1. AlTaO₄ in C2/m, (001) surface plane: r²SCAN (remark: about 0.4 eV more on a face of like energy) electron affinity at the semilocal level 2.90 eV, semi-local DFT ionization potential (IP) 7.55 eV
2. In7Te10 in R32, (01-12) surface: r2SCAN+rVV10 (remark: a learned potential puts a cut that couldn't be used 0.11 J/m² lower) electron affinity at the semilocal level 4.02 eV, semi-local DFT ionization potential (IP) 5.34 eV
3. Ge₂As₂S₆ClF in P3, (0001) surface plane: r2SCAN+rVV10 electron affinity at the semilocal level 3.77 eV, semi-local DFT ionization potential (IP) 6.40 eV
4. Cs4MgS3 in P-1, (010) surface: r2SCAN+rVV10 (remark: about 0.8 eV less on a face of like energy) electron affinity at the semilocal level 1.13 eV, semi-local DFT ionization potential (IP) 3.21 eV
5. Cs₂Rb₂BaSrTh₂O₈ in Pma2, (100) surface plane: r²SCAN electron affinity at the semilocal level -2.10 eV, semi-local DFT ionization potential (IP) 1.70 eV
6. K₂LaTh₅O₁₁N in P2₁/m, (102) surface plane: r²SCAN (remark: a learned potential puts a cut that couldn't be used 0.11 J/m² lower) electron affinity at the semilocal level 0.99 eV, semi-local DFT ionization potential (IP) 4.22 eV
7. cubic BAs in F-43m, (110) surface: r2SCAN+rVV10 electron affinity at the semilocal level 3.88 eV, semi-local DFT ionization potential (IP) 5.22 eV
8. Pb2Ac2O7 in P21, (001) surface: r2SCAN+rVV10 electron affinity at the semilocal level 4.66 eV, semi-local DFT ionization potential (IP) 5.64 eV
9. Ga₃BN₄ in Cm, (010) surface plane: r2SCAN+rVV10 (remark: the crystal distorts in a learned potential) electron affinity at the semilocal level 2.76 eV, semi-local DFT ionization potential (IP) 5.52 eV
10. Cs₂Ba₂SrO₄ in R3m, (0001) surface plane: r2SCAN+rVV10 electron affinity at the semilocal level -0.30 eV, semi-local DFT ionization potential (IP) 1.55 eV
11. BaSrZnTeO₆ in P4₂/nnm, (111) surface plane: r2SCAN+rVV10 electron affinity at the semilocal level 3.23 eV, semi-local DFT ionization potential (IP) 5.17 eV
12. LiNbO2F2 in P21/c, (100) surface: r2SCAN+rVV10 electron affinity at the semilocal level 4.38 eV, semi-local DFT ionization potential (IP) 8.40 eV